When TbTh2Al6 (P6/mmm) (compare: mixture) is calculated with BEEF-vdW against the same mixture, the BEEF-vdW decomposition energy ΔEd (compound minus competing-phase mixture) is 16 meV atom⁻¹.
When lutetium indium selenide (LuInSe2) (#166) (compare: mixture) is calculated with BEEF-vdW against the same mixture, the BEEF-vdW decomposition energy ΔEd (compound minus competing-phase mixture) is -22 meV atom⁻¹.
When Mo2BC (#63) (compare: mixture) is calculated with BEEF-vdW against the same mixture, the BEEF-vdW decomposition energy ΔEd (compound minus competing-phase mixture) is 50 meV atom⁻¹.
When tetragonal CsN3 (#140) (compare: mixture) is calculated with BEEF-vdW against the same mixture, the BEEF-vdW decomposition energy ΔEd (compound minus competing-phase mixture) is 18 meV atom⁻¹.
When intermetallic PtPb2 (#140) (compare: mixture) is calculated with BEEF-vdW against the same mixture (remark: relaxed again to a volume 9% larger than its try's), the BEEF-vdW decomposition energy ΔEd (compound minus competing-phase mixture) is 15 meV atom⁻¹.
We ran BEEF-vdW against the same mixture on intermetallic BaCuBi (#194) (compare: mixture) and found that its BEEF-vdW decomposition energy ΔEd (compound minus competing-phase mixture) is 11 meV atom⁻¹.
When intermetallic ThAl4 (#74) (compare: mixture) is calculated with BEEF-vdW against the same mixture, the BEEF-vdW decomposition energy ΔEd (compound minus competing-phase mixture) is 23 meV atom⁻¹.
We ran BEEF-vdW against the same mixture on barium lutetium tin sulfide (BaLuSnS) (#63) (compare: mixture) and found that its BEEF-vdW decomposition energy ΔEd (compound minus competing-phase mixture) is 82 meV atom⁻¹.